Computed values

HISS run on InSbTe2 in R-3m, (10-10) surface, 5.1 Å film (remark: doubtful) finished: work function = 4.58 eV
r²SCAN+rVV10 run on Ti3Ga2N in P4132, (001) surface, 8.5 Å film finished: work function = 3.85 eV
PBEsol+U+SOC run on brannerite (UTi₂O₆), (010) slab, 5.6 Å film (remark: doubtful) finished: work function = 3.54 eV
HSEsol run on TaNb₂Ge₂ in #127, (100) slab, 3.4 Å film finished: work function = 4.37 eV
vdW-DF-cx run on Ti₃Ir₂NiGa₃ in #189, (101̄0) slab, 12.3 Å film finished: work function = 4.06 eV
r2SCAN meta-GGA run on VRh in #10, (001) slab, 6.5 Å film finished: work function = 4.77 eV
DFT (PBEsol) run on SrPtZn in #129, (100) slab, 4.3 Å film finished: work function = 2.71 eV
r2SCAN meta-GGA run on NbWTe4, sheet finished: work function = 5.08 eV
HSE06 hybrid DFT run on Mg₅Sc₄ in #139, (100) slab, 9.4 Å film finished: work function = 3.49 eV
AM05 run on V2Mo2Al3 in R-3m, (0001) surface, 6.1 Å film finished: work function = 4.10 eV
HSEsol run on SnCoGe in F-43m, (110) surface, 18.7 Å film finished: work function = 4.69 eV
DFT (PBEsol) run on Cr₂Mn, (0001)-oriented film, about 12 Å thick ({111} on the underlying cubic axes), with W for the outermost Cr finished: work function = 3.92 eV
DFT-LDA run on SiC in Amm2, (010) surface, 6.3 Å film finished: work function = 4.66 eV; vs experiment: SiC (phase not stated): work function = 3.5 eV (apparent (Richardson) work function, thermionic emission)
HSE12+SOC run on SrMgAg, (100) film, about 9 Å thick (on the ordered crystal's own axes) finished: work function = 2.98 eV
HSE06 hybrid DFT run on Ta₂W in #164, (101̄0) slab, 7.9 Å film finished: work function = 3.91 eV
r2SCAN meta-GGA run on Pt₅In, (010)-oriented film, about 12 Å thick finished: work function = 5.52 eV
HSE06 hybrid DFT run on Sc₆GeTe₅ in #12, (100) slab, 10.0 Å film finished: work function = 3.37 eV
r²SCAN+D3(BJ) run on TaMo₄S₁₀ in #8, nanosheet, 1 layer finished: work function = 5.98 eV
r²SCAN+SOC run on V4W5 in C2/m, (010) surface, 6.5 Å film finished: work function = 4.90 eV
r2SCAN meta-GGA run on dititanium carbide, (100)-oriented film, about 10 Å thick, with Ta for the outermost Ti finished: work function = 3.54 eV
DFT (PBEsol) run on PtPdNi2, (11-20) film, about 8 Å thick, with Zn for the outermost Pd finished: work function = 4.76 eV
DFT (PBEsol) run on Ti₅Ru₄Rh in #123, (101) slab, 12.0 Å film finished: work function = 3.81 eV
HISS run on W2RuNi, (100) film, about 8 Å thick ({110} on the underlying tetragonal axes), with Ir for the outermost Ni finished: work function = 4.97 eV
HISS run on Ca2Mg3Y in P4/mmm, (110) surface, 5.4 Å film finished: work function = 3.23 eV